Simulation summary

(101) face of alpha-cristobalite SiO2 carrying 4.9 hydroxyls per square nanometre as single silanols, C atom (bonded to H and 3 C; one of 3 alike) of intact adsorbed La(iPrCp)3, adsorption density 0.61 nm⁻² by r2SCAN+rVV10 → C-H bond distance 1.10 Å, d_min(C–C) 1.51 Å, longest C–C bond length 1.53 Å, height relative to the topmost heavy atom of the surface before adsorption 4.6 Å
Si(100)-(2×1), with one OH and one H on each dimer, and every OH on the same side of the row, C atom (in a molecule with no bond to the surface; bonded to H and 2 C; one of 5 alike) of intact adsorbed aniline, coverage 0.85 per nm² by r2SCAN+rVV10 → C-H bond distance 1.09 Å, bonded C–C distance 1.39 Å, height relative to the topmost heavy atom of the surface before adsorption 3.2 Å
bare Mo(110), C atom (in C10H9ClHf; bonded to H, 2 C and Hf; one of 7 alike) of reacted HfCp2Cl2 (split into C10H9ClHf (on Mo), H (on Mo) and Cl (on Mo)), coverage 0.89 per nm² by r2SCAN+rVV10 (remark: other products may be lower) → C-H bond distance 1.08 Å, d_min(C–C) 1.41 Å, longest C–C bond length 1.42 Å, C-Hf bond distance 2.51 Å, height relative to the topmost heavy atom of the surface before adsorption 3.9 Å
am-Al2O3 with a surface OH concentration of 7.2 per nm², C atom (bonded to H, O and C) of intact adsorbed MeCHO, adsorption density 0.90 nm⁻² by r2SCAN+rVV10 (remark: one small patch, and a learned potential made the glass; the surface is metastable, as it has a lower form; at best metastable, as a reacted form is lower) → C-H bond distance 1.10 Å, C-O bond distance 1.23 Å, bonded C–C distance 1.47 Å, height relative to the topmost heavy atom of the surface before adsorption 0.7 Å
clean Ru(0001), C atom (in C4H10AlO; bonded to H, O and 2 C) of reacted AlMe2(OiPr) (split into C4H10AlO (on Ru) and CH3 (on Ru)), adsorption density 0.99 nm⁻² by r2SCAN+rVV10 (remark: other products may be lower) → C-H bond distance 1.11 Å, C-O bond distance 1.43 Å, bonded C–C distance 1.51 Å, height relative to the topmost heavy atom of the surface before adsorption 3.0 Å
clean Rh(111), C atom (in C2H6In; bonded to 3 H and In; one of 2 alike) of the adsorbed product of the step InMe3 → InMe2* + Me*, adsorption density 1.01 nm⁻² by r2SCAN+rVV10 (remark: the product may have lower forms) → C-H bond distance 1.09 Å, C-In bond distance 2.18 Å, height relative to the topmost heavy atom of the surface before adsorption 3.5 Å
clean (10-10)-oriented GaN surface, C atom (in C3H9Si; bonded to 3 H and Si; C-Si 1.91 Å) of the adsorbed product of the step SiMe3(NMe2) → SiMe3* + NMe2*, adsorption density 1.01 nm⁻² by r2SCAN+rVV10 (remark: the product may have lower forms) → C-H bond distance 1.10 Å, height relative to the topmost heavy atom of the surface before adsorption 2.1 Å
gaseous pyrrolidine, C atom (bonded to 2 H, N and C; one of 2 alike), free molecule by r2SCAN+rVV10 → C-H bond distance 1.09 Å, C-N bond distance 1.47 Å, bonded C–C distance 1.54 Å
clean (100)-oriented TiN surface, C atom (bonded to 3 H and C) of intact adsorbed SiMe3(OEt), adsorption density 0.86 nm⁻² by r2SCAN+rVV10 → C-H bond distance 1.09 Å, bonded C–C distance 1.51 Å, height relative to the topmost heavy atom of the surface before adsorption 3.3 Å
clean W(110), C atom (in CH3; bonded to 3 H, and to 3 W of the surface) of the adsorbed product of the step AlMe3 → AlMe2* + Me*, adsorption density 0.88 nm⁻² by r2SCAN+rVV10 (remark: the product may have lower forms) → C-H bond distance 1.12 Å, minimum adsorbate–substrate bond length d(C–W) 2.28 Å, maximum C–W bond distance to the substrate 2.42 Å, height relative to the topmost heavy atom of the surface before adsorption 1.7 Å
Ir(111), with a quarter layer of O in fcc hollows (2×2), C atom (bonded to 3 H and C) of intact adsorbed (1,3-cyclohexadiene)(methylcyclopentadienyl)iridium, coverage 0.98 per nm² by r2SCAN+rVV10 → C-H bond distance 1.09 Å, bonded C–C distance 1.49 Å, height relative to the topmost heavy atom of the surface before adsorption 3.9 Å
clean anatase TiO2(101), C atom (in C5HF6O2; bonded to H and 2 C) of reacted hexafluoroacetylacetone (enol) (split into C5HF6O2 (on Ti) and H (on O)), adsorption density 0.86 nm⁻² by r2SCAN+rVV10 (remark: other products may be lower) → C-H bond distance 1.08 Å, d_min(C–C) 1.39 Å, longest C–C bond length 1.40 Å, height relative to the topmost heavy atom of the surface before adsorption 2.9 Å
4H-SiC(0001), with one H on each top Si atom, C atom (in CHF2; bonded to H and 2 F, and to Si of the surface) of reacted CF2 (turned into CHF2 (with H from the slab, on Si)), coverage 1.02 per nm² by r2SCAN+rVV10 (remark: other products may be lower) → C-H bond distance 1.10 Å, C-F bond distance 1.38 Å, d(C–Si_surf) 1.94 Å, height relative to the topmost heavy atom of the surface before adsorption 2.0 Å
amorphous HfO2 with 6.7 OH per nm², C atom (bonded to 3 H and C; one of 2 alike) of intact adsorbed acetone, coverage 0.84 per nm² by r2SCAN+rVV10 (remark: one small patch, and a learned potential made the glass; a bond of the surface opens) → C-H bond distance 1.09 Å, bonded C–C distance 1.51 Å, height relative to the topmost heavy atom of the surface before adsorption -0.4 Å
clean Cu(111), C atom (in C6H15InN; bonded to 2 H, N and C) of reacted (3-dimethylaminopropyl)dimethylindium (split into C6H15InN (on Cu) and CH3 (on Cu)), adsorption density 1.14 nm⁻² by r2SCAN+rVV10 (remark: other products may be lower) → C-H bond distance 1.10 Å, C-N bond distance 1.49 Å, bonded C–C distance 1.51 Å, height relative to the topmost heavy atom of the surface before adsorption 3.0 Å